Simulation summary

Sc2VGaC in P4/mmm by r2SCAN meta-GGA -> number of 3d electrons per scandium atom in filled states 1.8, barycentre of the filled part of the Sc 3d band referenced to the Fermi energy -2.27 eV, number of 3d electrons per vanadium atom in filled states 3.7, barycentre of the filled part of the V 3d band referenced to the Fermi energy -1.89 eV, number of 4s electrons per gallium atom in filled states 1.3, barycentre of the filled part of the Ga 4s band referenced to the Fermi energy -6.47 eV
BaAu6Bi2 in Immm by r²SCAN+rVV10 -> E_form -0.20 eV atom⁻¹